Computed values

a-InGaZnO (In:Ga:Zn = 1:1:2), O atom (bonded to 1 In and 3 Zn; 2.62 Å from the defect) at an O vacancy with one H 2.1 Å away (charge -1; as H on metal; the missing O was bonded to 2 Ga and 1 Zn; the metals nearest to the vacant site are Ga at 1.4 Å, Ga at 1.4 Å, Zn at 2.1 Å, In at 3.1 Å and Zn at 3.1 Å)
functional: LAK on r2SCAN geometries
remark: such values missed their lab check; a learned potential made the glass; metals trap two of the electrons, and in HSE06 such forms are almost never as stable as charge +1
¹⁷O quadrupolar coupling constant C_Q: 1.92 MHz

interstitial H near the interface of HfO2/SiO2 on Si(001), 1.4 Å into the amorphous SiO2 from interface 1, the upper (001) face of Si against SiO2, bonded to 2 Si at charge +1, bonded to 1 Si at charge -1
functional: TASK
remark: one site in one model; its rebonding leaves an atom further out short of a bond; its depth differs with its charge; the same calculation in HSE06 missed its lab check
defect level (+1/0) above EV of silicon: 0.19 eV